Calculations on CeRuIn<sub>5</sub> in P4/mmm with DFT-r2SCAN yield a resistivity times mean free path along worst axis of 26.7 ×10⁻¹⁶ Ω m².
With DFT-r2SCAN, we obtain for NiIr<sub>6</sub>Ga<sub>5</sub> in Immm a resistivity times mean free path along worst axis of 31.8 ×10⁻¹⁶ Ω m² and a spin polarisation of current of 64 %.